Crystal, Case, Method, E_vac − E_CBM [eV]
tungsten disulphide, "nanosheet, in-plane εxx = εyy = +0.5%", PBEsol, 3.86